First-principles data

LAK on r2SCAN geometries predicts that an O atom (bonded to 2 In and 1 Ga; 3.01 Å from the defect) at interstitial H (charge -1; as H on metal; nearest metals In at 1.8 Å, Zn at 2.0 Å, Ga at 2.9 Å, Ga at 3.0 Å and Ga at 3.2 Å) in amorphous InGaZnO4 (remark: such values missed their lab check; a learned potential made the glass; usually not the lowest form at this charge; includes a lasting rearrangement of the glass) has a quadrupole coupling C_Q of ¹⁷O of 5.18 MHz.